Simulation summary

formula; system; theory; remark; log10 of the uptake rate ratio of Ru(0001) to SiO2 at 150 °C; log10 of the uptake rate ratio of Ru(0001) to SiO2 at 250 °C
clean Ru(0001) vs. amorphous SiO2 with 4.1 OH/nm²; "initial uptake of tricarbonyl(2,3-dimethylbutadiene)ruthenium after the inhibitor (dimethylamino)trimethylsilane (100 Pa; a full layer wherever it stays), precursor at 10 Pa"; transition-state theory on optB88-vdW//r2SCAN+rVV10 (no better than guessing on published processes); "r2SCAN+rVV10 missed its lab check on sticking probabilities; first steps on ideal surfaces, not a film's selectivity; one patch of a glass that a learned potential made; the slab has a lower form; this approach missed its lab check on selectivity; uptake on Ru(0001) is rough; uptake on SiO2 is rough"; 29.3; 23.9